According to PBEsol, Y3LuS4Te2 in C2 (remark: doubtful: it relaxed to a cell whose proportions differ from the given one's by over 8%) has a V/N of 29 Å³/atom.